Computed values

When C<sub>22</sub>H<sub>36</sub>F<sub>8</sub>I<sub>2</sub>N<sub>2</sub>O<sub>2</sub> (space group No. 2) is calculated with r2SCAN+rVV10, the electron occupation of the 2p subshell per carbon atom is 2.7, the centroid of the occupied C 2p PDOS (E<sub>VBM</sub> = 0) is -5.43 eV, the electron occupation of the 1s subshell per hydrogen atom is 0.7, the centroid of the occupied H 1s PDOS (E<sub>VBM</sub> = 0) is -5.23 eV, the electron occupation of the 2p subshell per oxygen atom is 4.4 and the centroid of the occupied O 2p PDOS (E<sub>VBM</sub> = 0) is -3.80 eV.
When ULiBrF<sub>4</sub> (space group No. 12) is calculated with r2SCAN+U, the electron occupation of the 6d subshell per uranium atom is 1.3, the centroid of the occupied U 6d PDOS (E<sub>VBM</sub> = 0) is -4.86 eV, the electron occupation of the 5f subshell per uranium atom is 2.6, the centroid of the occupied U 5f PDOS (E<sub>VBM</sub> = 0) is -0.97 eV, the electron occupation of the 4p subshell per bromine atom is 5.3 and the centroid of the occupied Br 4p PDOS (E<sub>VBM</sub> = 0) is -1.76 eV.
When Fe2Pd9Zn (space group P4/mmm) is calculated with r2SCAN, the electron occupation of the 3d subshell per iron atom is 6.3, the centre of gravity of the occupied Fe 3d states with respect to the Fermi energy is -3.98 eV, the electron occupation of the 4d subshell per palladium atom is 9.4, the centre of gravity of the occupied Pd 4d states with respect to the Fermi energy is -2.83 eV, the electron occupation of the 3d subshell per zinc atom is 10 and the centre of gravity of the occupied Zn 3d states with respect to the Fermi energy is -6.97 eV.
We ran r2SCAN on ZnAg<sub>9</sub>Mg<sub>2</sub> (space group No. 123) and found that its electron occupation of the 4d subshell per silver atom is 9.9, its centre of gravity of the occupied Ag 4d states with respect to the Fermi energy is -5.07 eV, its electron occupation of the 3d subshell per zinc atom is 10 and its centre of gravity of the occupied Zn 3d states with respect to the Fermi energy is -7.69 eV.
When Sn2O(CO3) (space group P212121) is calculated with r2SCAN, the electron occupation of the 5s subshell per tin atom is 1.7, the centroid of the occupied Sn 5s PDOS (E<sub>VBM</sub> = 0) is -3.66 eV, the electron occupation of the 5p subshell per tin atom is 1.1, the centroid of the occupied Sn 5p PDOS (E<sub>VBM</sub> = 0) is -2.81 eV, the electron occupation of the 2p subshell per carbon atom is 1.4 and the centroid of the occupied C 2p PDOS (E<sub>VBM</sub> = 0) is -7.17 eV.
When C18H26Mo4N6O14 (space group P-1) is calculated with r2SCAN+rVV10, the electron occupation of the 2p subshell per nitrogen atom is 3.4, the centroid of the occupied N 2p PDOS (E<sub>VBM</sub> = 0) is -4.54 eV, the electron occupation of the 1s subshell per hydrogen atom is 0.7, the centroid of the occupied H 1s PDOS (E<sub>VBM</sub> = 0) is -4.58 eV, the electron occupation of the 4d subshell per molybdenum atom is 3.4 and the centroid of the occupied Mo 4d PDOS (E<sub>VBM</sub> = 0) is -4.17 eV.
When RbTl2Zn2F7 (space group I4/mmm) is calculated with r2SCAN, the electron occupation of the 3d subshell per zinc atom is 10, the centroid of the occupied Zn 3d PDOS (E<sub>VBM</sub> = 0) is -3.55 eV, the electron occupation of the 2p subshell per fluorine atom is 5.7 and the centroid of the occupied F 2p PDOS (E<sub>VBM</sub> = 0) is -2.75 eV.
We ran r2SCAN on Pd<sub>12</sub>Mn<sub>3</sub>Hf (space group No. 123) and found that its electron occupation of the 5d subshell per hafnium atom is 2.7, its centre of gravity of the occupied Hf 5d states with respect to the Fermi energy is -3.20 eV, its electron occupation of the 3d subshell per manganese atom is 5.4, its centre of gravity of the occupied Mn 3d states with respect to the Fermi energy is -2.91 eV, its electron occupation of the 4d subshell per palladium atom is 9.3 and its centre of gravity of the occupied Pd 4d states with respect to the Fermi energy is -2.75 eV.
We ran r2SCAN+rVV10 on chalcostibite CuSbS<sub>2</sub> and found that its electron occupation of the 3d subshell per copper atom is 9.7, its centroid of the occupied Cu 3d PDOS (E<sub>VBM</sub> = 0) is -2.03 eV, its electron occupation of the 5s subshell per antimony atom is 1.8, its centroid of the occupied Sb 5s PDOS (E<sub>VBM</sub> = 0) is -8.96 eV, its electron occupation of the 5p subshell per antimony atom is 2.5 and its electron occupation of the 3p subshell per sulfur atom is 4.7.
When Sc<sub>2</sub>Pt<sub>2</sub>O<sub>7</sub> (space group No. 227) is calculated with r2SCAN, the electron occupation of the 5d subshell per platinum atom is 7.6, the centroid of the occupied Pt 5d PDOS (E<sub>VBM</sub> = 0) is -3.50 eV, the electron occupation of the 3d subshell per scandium atom is 1.1, the centroid of the occupied Sc 3d PDOS (E<sub>VBM</sub> = 0) is -3.40 eV, the electron occupation of the 2p subshell per oxygen atom is 4.9 and the centroid of the occupied O 2p PDOS (E<sub>VBM</sub> = 0) is -3.57 eV.
When Cs4EuMg3F12 (space group R-3m) is calculated with r2SCAN, the electron occupation of the 5p subshell per cesium atom is 5.9, the centroid of the occupied Cs 5p PDOS (E<sub>VBM</sub> = 0) is -11.04 eV, the electron occupation of the 5d subshell per europium atom is 0.7, the centroid of the occupied Eu 5d PDOS (E<sub>VBM</sub> = 0) is -8.40 eV, the electron occupation of the 4f subshell per europium atom is 7.0 and the centroid of the occupied Eu 4f PDOS (E<sub>VBM</sub> = 0) is -0.06 eV.
We ran r2SCAN on VGaAsO (space group P4/nmm) and found that its electron occupation of the 3d subshell per vanadium atom is 3.4, its centre of gravity of the occupied V 3d states with respect to the Fermi energy is -2.27 eV, its electron occupation of the 4s subshell per gallium atom is 1.1, its centre of gravity of the occupied Ga 4s states with respect to the Fermi energy is -7.08 eV, its electron occupation of the 4p subshell per gallium atom is 1.3 and its centre of gravity of the occupied Ga 4p states with respect to the Fermi energy is -4.36 eV.